Calculations on one hydrogen atom introduced into the amorphous Pd₈₀Si₂₀ structure (in one cell, at the most stable site, with nearby atoms Pd 1.76, Pd 1.94, Pd 1.96, Pd 2.05, Pd 2.15 Å away) with r2SCAN (remark: a learned potential made the glass) yield a lowest of the three H vibrational frequencies with host atoms fixed of 255 cm^-1, an intermediate of the three vibrational eigenfrequencies of the H atom in a static host of 533 cm^-1 and a highest of the three normal-mode frequencies of hydrogen in a rigid host of 932 cm^-1.

With rev-vdW-DF2, we obtain for the transition state for diffusion of H into the Al-terminated RuAl(100) surface (1.4 H atoms/nm², between its most stable site on the surface and that up to 2.15 Å deep) a ν_⊥(H) (lower of two modes perpendicular to the path, fixed host) of 883 cm^-1 and a H local vibrational mode (LVM) frequency, higher of two normal to the migration path, host frozen of 2437 cm^-1.

With rev-vdW-DF2, we obtain for subsurface interstitial H under the Cu(111) surface (2.0 H atoms/nm², most stable site up to 2.15 Å deep) a lowest of the three vibrational frequencies of H (host atoms fixed) of 514 cm^-1, a H vib. freq. (fixed host, 2nd highest of 3 modes) of 804 cm^-1 and a highest of the three H normal-mode frequencies in a rigid host of 807 cm^-1.

Calculations on one hydrogen atom introduced into the amorphous Ru₅₀Ta₅₀ structure (single-cell value, site of lowest energy, neighbors Ta (1.95 Å), Ta (1.98 Å), Ta (1.99 Å), Ta (2.03 Å)) with r2SCAN (remark: a learned potential made the glass) yield a lowest of the three H vibrational frequencies with host atoms fixed of 1086 cm^-1, an intermediate of the three vibrational eigenfrequencies of the H atom in a static host of 1189 cm^-1 and a highest of the three normal-mode frequencies of hydrogen in a rigid host of 1295 cm^-1.

Calculations on subsurface hydrogen occupying an interstitial position in Ir(111) (H: 1.7 at./nm², strongest-binding site ≤ 2.15 Å deep) with rev-vdW-DF2 yield a lowest of the three vibrational frequencies of H (host atoms fixed) of 831 cm^-1, a H vib. freq. (fixed host, 2nd highest of 3 modes) of 836 cm^-1 and a highest of the three H normal-mode frequencies in a rigid host of 1586 cm^-1.

Calculations on H adsorbed on Ni/Si-terminated NiSi(111) (axes b < a < c, the most weakly bound atom of an adsorbed layer of 10.4 H atoms/nm² (8 per cell), with the others left on the surface, most stable site) with rev-vdW-DF2 (remark: metastable, as a structure with two adatoms bonded lies lower) yield a lowest of the three vibrational frequencies of H (host atoms fixed) of 610 cm^-1, a H vib. freq. (fixed host, 2nd highest of 3 modes) of 662 cm^-1 and a highest of the three H normal-mode frequencies in a rigid host of 2017 cm^-1.

With rev-vdW-DF2, we obtain for subsurface interstitial H under the Al-terminated γ-TiAl(110) surface (indices of the four-atom cell, 1.5 H atoms/nm², most stable site 2.15 to 4.3 Å deep) a lowest of the three vibrational frequencies of H (host atoms fixed) of 1020 cm^-1, a H vib. freq. (fixed host, 2nd highest of 3 modes) of 1226 cm^-1 and a highest of the three H normal-mode frequencies in a rigid host of 1602 cm^-1.

With rev-vdW-DF2, we obtain for the surface-bound H atom on the Si-terminated CoSi₂(111) slab (least strongly bound atom of the H adlayer (10.1 nm⁻², 5 per cell), lowest-energy site, other adatoms remaining on the surface) a lowest of the three vibrational frequencies of H (host atoms fixed) of 573 cm^-1, a H vib. freq. (fixed host, 2nd highest of 3 modes) of 610 cm^-1 and a highest of the three H normal-mode frequencies in a rigid host of 2009 cm^-1.